At the GFN1-xTB (tight binding) level, MgCdGa4O8 (space group R3m, no. 160) (remark: doubtful: the cell and its end members may not have kept one structure) shows an energy of mixing from MgGa2O4 and CdGa2O4 in the R3m structure of -22.79 meV/atom.